First-principles data

Zr₅Te₄(101) (space group I4/m), 10.8 Å thick film by GGA-PBEsol -> WF 3.5 eV
PtSbAs(001) (space group P2₁3), 9.3 Å thick film by revTPSS -> WF 4.9 eV
CuNiSr₂(101̄0) (space group P6₃/mmc), 7.2 Å thick film by HSE06 -> WF 2.8 eV
FeMnYSi₂(100) (space group I4̄m2), 5.8 Å thick film by LDA -> WF 3.9 eV
In2Te, (110) film, about 12 Å thick, with Tl for the outermost In by rMS-RPBEl -> WF 3.9 eV
CuIrBa(100) (space group C2/m), 21.2 Å thick film by HSE06 -> WF 2.3 eV
Al₃Ag₄(010) (space group Cm), 7.4 Å thick film by vdW-DF-cx -> WF 4.0 eV
Ti7Rh (space group Immm), (100) surface, 7.7 Å film by r²SCAN -> WF 3.4 eV
Pu3Ga (space group Pm-3m), (311) surface, 5.4 Å film by GGA-PBEsol (remark: not the ground state) -> WF 3.2 eV
SnRuLi₂O₆(100) (space group Pnn2), 7.4 Å thick film by r²SCAN -> WF 6.1 eV
cobalt metal, (0001) slab, thickness ≈ 10 Å, Ir substituted for the outermost Co by PBEsol+SOC -> WF 5.5 eV
PdRh₂Ru(110) (space group P4/mmm), 5.7 Å thick film by GGA-PBEsol -> WF 5.0 eV
Mo₃Ti₂Si₄(010) (space group P2₁/c), 13.2 Å thick film by AM05 -> WF 3.7 eV
DyAgSn (space group P63mc), (10-10) surface, 4.1 Å film by LDA+U+SOC -> WF 4.4 eV
In₂PdZr(110) (space group Cmcm), 8.1 Å thick film by r²SCAN -> WF 3.5 eV
La₂Mg(001) (space group Cmcm), 14.3 Å thick film by r²SCAN (remark: doubtful: the cells may differ in a second way, such as a distortion that only some of them made, so their differences needn't come from the stated change) -> WF 3.1 eV
Ga₃Co₂RhZr₃(101̄0) (space group P6̄2m), 12.0 Å thick film by GGA-PBEsol -> WF 4.0 eV
Al₃CuRu(110) (space group I4mm), 4.4 Å thick film by r2SCAN+rVV10 -> WF 4.6 eV
H2CoO2 (space group P-3m1), sheet, 2 layers by rev-vdW-DF2 -> WF 2.2 eV
ZnHfMg(100) (space group P4/nmm), 8.0 Å thick film by r2SCAN+SOC -> WF 3.5 eV
CuTiZr₂, (110) slab, thickness ≈ 11 Å, Mn substituted for the outermost Cu by HSE06 -> WF 3.6 eV
Hg₂Yb, (112̄0) slab, ca. 10 Å thick by HSE06 -> WF 3.8 eV
SnInY(112̄0) (space group P3m1), 11.4 Å thick film by GGA-PBEsol -> WF 4.0 eV
Fe₁₀Si, (100) slab, thickness ≈ 10 Å, Co substituted for the outermost Fe by GGA-PBEsol -> WF 4.4 eV